Simulation summary

amorphous Si3N4 with 4.3 NH2 and 4.3 NH per nm², reaction RuO4 → RuO4* (in which the surface's Si-N bond parts) at a full inhibitor layer of acetylacetone (enol) (bound by Hacac + NH2* → C5H7O2* + NH3; 3.4 per nm²), 1.16 nm² cell, gas at 10 Pa / transition-state theory on optB88-vdW//r2SCAN+rVV10 (remark: not checked against measurements; from a constrained structure, not a true saddle; its edge-sharing tetrahedra may be unusually reactive; one patch of a glass that a learned potential made; the final products' energy is unknown; the slab has a lower form; with estimated vibrations) / log10(net TOF / s⁻¹) at 150 °C, without competing reactions: -29.4 / log10(net TOF / s⁻¹) at 250 °C, without competing reactions: -23.6 / log10(net TOF / s⁻¹) at 350 °C, without competing reactions: -19.7
bare tungsten(110), reaction MoO2Cl2 → MoOCl2* + O* at a full inhibitor layer of butanal (bound by butanal → C4H7O* + ½ H2; 4.0 per nm²), 1.48 nm² cell, gas at 10 Pa / transition-state theory on r2SCAN+rVV10 (remark: not checked against measurements; the inhibitors move aside, over an unknown barrier; the product can fall back, so it assumes a further step that takes 1 s; with estimated vibrations) / log10(net TOF / s⁻¹) at 250 °C, without competing reactions: 4.2 / log10(net TOF / s⁻¹) at 400 °C, without competing reactions: 1.6 / log10(net TOF / s⁻¹) at 550 °C, without competing reactions: -1.2
amorphous SiO2 with 4.1 OH per nm², carrying the product of Mo(CO)6 → Mo(CO)5* + CO, reaction Mo(CO)5* + H2 → Mo(CO)4(H2)* + CO, 1.45 nm² cell, gas at 10 Pa / transition-state theory on rev-vdW-DF2//r2SCAN+rVV10 (remark: not checked against measurements; a higher saddle may lie on the way; an unconfirmed saddle; from a constrained structure, not a true saddle; one patch of a glass that a learned potential made; the slab has a lower form) / log10(net TOF / s⁻¹) at 150 °C, without competing reactions: -10.1 / log10(net TOF / s⁻¹) at 250 °C, without competing reactions: -7.5 / log10(net TOF / s⁻¹) at 350 °C, without competing reactions: -5.7 / log10(net TOF / s⁻¹) at 450 °C, without competing reactions: -4.3
bare copper(111), reaction MoCl5 → MoCl4* + Cl* at a full inhibitor layer of 3-hexyne (bound by hexyne → C6H9* + ½ H2; 2.7 per nm²), less one molecule per cell,, 1.48 nm² cell, gas at 10 Pa / transition-state theory on optB88-vdW//r2SCAN+rVV10 (remark: not checked against measurements; an unconfirmed saddle; the inhibitors move aside, over an unknown barrier; the product can fall back, so it assumes a further step that takes 1 s; with estimated vibrations) / log10(net TOF / s⁻¹) at 250 °C, without competing reactions: -1.4 / log10(net TOF / s⁻¹) at 400 °C, without competing reactions: -1.0 / log10(net TOF / s⁻¹) at 550 °C, without competing reactions: -0.7
a-Al₂O₃ with a surface OH coverage of 7.2 per nm², reaction O-H* + Mo(NMe2)4 → O-Mo(NMe2)3* + HNMe2 (Mo(NMe2)4 = tetrakis(dimethylamido)molybdenum) at a full inhibitor layer of aniline (bound by aniline + OH* → C6H6N* + H2O; 4.5 per nm²), 1.11 nm² cell, gas at 10 Pa / transition-state theory on r2SCAN+rVV10 (remark: not checked against measurements; from a constrained structure, not a true saddle; its electronic state is in doubt; one patch of a glass that a learned potential made; other bonds change too; the final products' energy is unknown; the slab has a lower form; with estimated vibrations) / log10(net TOF / s⁻¹) at 150 °C, without competing reactions: -128.4 / log10(net TOF / s⁻¹) at 250 °C, without competing reactions: -104.9 / log10(net TOF / s⁻¹) at 350 °C, without competing reactions: -88.9
bare ruthenium(0001), reaction RuO4 → RuO3* + O* at a full inhibitor layer of thiophene (bound by thiophene → C4H4S*; 2.5 per nm²), less one molecule per cell,, 1.57 nm² cell, gas at 10 Pa / transition-state theory on r2SCAN+rVV10 (remark: not checked against measurements; an unconfirmed saddle; other bonds change too; with estimated vibrations) / log10(net TOF / s⁻¹) at 150 °C, without competing reactions: 4.3 / log10(net TOF / s⁻¹) at 250 °C, without competing reactions: 4.3 / log10(net TOF / s⁻¹) at 350 °C, without competing reactions: 4.2
a-HfO₂ with a surface OH coverage of 6.7 per nm², reaction O-H* + HfCp2Me2 → O-Hf(C5H5)2Me* + CH4 (HfCp2Me2 = bis(cyclopentadienyl)dimethylhafnium) at a full inhibitor layer of trimethoxy(propyl)silane (bound by Si(nPr)(OMe)3 + H* → SiC5H13O2* + CH4O; 2.5 per nm²), 1.19 nm² cell, gas at 10 Pa / transition-state theory on ωB97M-V//r2SCAN+rVV10 (remark: not checked against measurements; from a constrained structure, not a true saddle; one patch of a glass that a learned potential made; the final products' energy is unknown; with estimated vibrations) / log10(net TOF / s⁻¹) at 150 °C, without competing reactions: -40.8 / log10(net TOF / s⁻¹) at 250 °C, without competing reactions: -33.5 / log10(net TOF / s⁻¹) at 350 °C, without competing reactions: -28.5
clean TiN (100) facet, reaction [C5H7O2]* + Zr(NMe2)4 → NMe2* + [C5H7O2]Zr(NMe2)3* (Zr(NMe2)4 = tetrakis(dimethylamido)zirconium) at a full inhibitor layer of acetylacetone (enol) (bound by Hacac → C5H7O2* + ½ H2; 3.4 per nm²), less one molecule per cell,, 1.78 nm² cell, gas at 10 Pa / transition-state theory on rev-vdW-DF2//r2SCAN+rVV10 (remark: not checked against measurements; other bonds change too; the product can fall back, so it assumes a further step that takes 1 s; with estimated vibrations) / log10(net TOF / s⁻¹) at 150 °C, without competing reactions: -21.5 / log10(net TOF / s⁻¹) at 250 °C, without competing reactions: -21.1 / log10(net TOF / s⁻¹) at 350 °C, without competing reactions: -21.1